With PBEsol, we obtain for tetragonal Ti3CoRh2 in P4/mmm an average DOS within approximately ±0.2 eV of the Fermi level of 1.154 states/eV per atom, a spin polarization P close to the Fermi level of 5.74 %, a VRH shear modulus G of 59.49 GPa, a modulus of elasticity (Hill average) of 162.3 GPa, an elastic constant C11 of 286.2 GPa and an elastic constant C12 of 142.2 GPa.